First-principles data

## Zn3Pd2Ba (space group Cmcm)
DFT (r2SCAN) results
shear modulus μ: 24 GPa
Young modulus: 65 GPa

## Zr5Ge2Sb2 (space group Cmce)
DFT (r2SCAN) results
shear modulus μ: 31 GPa
Young modulus: 86 GPa

## Ba2Y2O5 (space group C2/m)
DFT (r2SCAN) results
shear modulus μ: 44 GPa
Young modulus: 116 GPa

## In3Nd5Ca (space group P-62m)
DFT (r2SCAN) results
shear modulus μ: 25 GPa
Young modulus: 64 GPa

## Mn4Si7 (space group P-4c2)
DFT (PBEsol) results
shear modulus μ: 143 GPa
Young modulus: 350 GPa

## Sc2MgGa2 (space group P4/mbm)
DFT (r2SCAN) results
shear modulus μ: 50 GPa
Young modulus: 122 GPa

## MgMn2P2O8 (space group P21/c)
r²SCAN+U results
shear modulus μ: 42 GPa
Young modulus: 109 GPa

## AuAgTe (space group C2/m)
r²SCAN+rVV10 results
shear modulus μ: 15 GPa
Young modulus: 40 GPa